Calculated properties

Q: What does DFT-PBEsol give for Sc3GeSe2 in Immm (-1.5% uniaxial strain along [100]) (remark: without LO-TO splitting)?
A: The top zone-centre optical mode is 267 cm^-1.

Q: What does MACE-MPA-0 (machine-learned potential) give for La4Au3Ge in Pmm2?
A: The heat of formation is -0.81 eV per atom.

Q: What does DFT-PBEsol give for K2MnCl5Br in I4mm?
A: The largest on-site spin moment is 2.805 μB.

Task: estimate the SCAN result for Nb2Si3C5 in No. 156 (remark: doubtful: it includes the strain energy of another functional's geometry).
Answer: heat of formation 0.00 eV per atom